{"formula": "Ca2Pt3Sn5", "sg": "Cmc21", "xc": "isotropic Eliashberg theory in r2SCAN", "superconducting transition temperature from isotropic Eliashberg theory [K]": 0.0}
{"formula": "CdZn3S4", "sg": "P-43m", "xc": "full matrix elements in PBEsol, on HSE06's bands", "μ_p (full-matrix-element calculation) [cm²/(V s)]": 37}